compound	case	functional	remark	nuclear quadrupole coupling constant C_Q of ⁷¹Ga [MHz]
amorphous InGaZnO4 cooled from the melt at 270 K/ps	Ga atom (bonded to 4 O at 1.83 to 1.96 Å), sample 3, generated by quenching, no defect introduced	HSE06 on r2SCAN geometries	such values missed their lab check; a learned potential made the glass	21.0